DFT results

r²SCAN gives a Ga atom (neighbours O at 1.81, 1.89 and 1.89 Å; H at 1.62 Å; nearest metal In at 3.04 Å; 1.62 Å from the defect) at an O vacancy holding one H (charge 0; as H on metal; the missing O was bonded to 1 In, 1 Ga and 1 Zn; nearest metals Ga at 2.0 Å, In at 2.1 Å, Zn at 2.5 Å, Zn at 3.3 Å and Zn at 3.7 Å) in amorphous mixed oxide of indium, gallium and zinc in the atomic proportions 5:1:6 (remark: a learned potential made the glass; it may ionize in a larger cell; this form is never the stable one in HSE06) a s-projected atomic spin population (PAW sphere) of 0.009 electrons, a p spin population ρp inside the atom's PAW sphere of 0.017 electrons and a d contribution to the atomic spin moment inside the PAW sphere of 0.003 electrons.
LAK on r2SCAN geometries predicts that an In atom (neighbours O at 2.09, 2.15, 2.17 and 2.19 Å; nearest metal Zn at 2.97 Å; 2.38 Å from the defect) at an O vacancy holding one H (charge 0; as H on metal; the missing O was bonded to 1 In, 1 Ga and 2 Zn; nearest metals Ga at 1.8 Å, Zn at 1.9 Å, Zn at 2.2 Å, In at 2.4 Å and Zn at 3.4 Å) in amorphous InGaZnO₄ generated with a cooling rate of 270 K/ps (remark: a learned potential made the glass; it may ionize in a larger cell; this form is never the stable one in HSE06) has a s-projected atomic spin population (PAW sphere) of 0.045 electrons, a p spin population ρp inside the atom's PAW sphere of 0.030 electrons and a d contribution to the atomic spin moment inside the PAW sphere of 0.008 electrons.
HSE06 on r2SCAN geometries gives an H atom (neighbours Ga at 1.67 Å (which has 3 O), Ga at 1.79 Å (3 O); nearest O at 2.68 and 2.70 Å) at an O vacancy holding one H (charge 0; as H on metal; the missing O was bonded to 2 Ga and 1 Zn; nearest metals Ga at 1.9 Å, Ga at 2.0 Å, Zn at 3.4 Å, Ga at 3.7 Å and Ga at 3.7 Å) in amorphous Ga-Zn oxide (Ga:Zn = 1:1) (remark: a learned potential made the glass; this form is never the stable one in HSE06) a s-projected atomic spin population (PAW sphere) of 0.001 electrons.